DFT results

formula  space group  functional  VRH shear modulus G [GPa]  Young's modulus (Voigt–Reuss–Hill average) [GPa]  elastic modulus C$_{11}$ [GPa]  elastic modulus C$_{12}$ [GPa]  elastic modulus C$_{13}$ [GPa]  elastic modulus C$_{33}$ [GPa]
Co1 Fe1 V8 Zn2  I4/mmm  PET-OMat-S (machine-learned potential)  35.78  100.2  252.2  125.3  133.7  212.7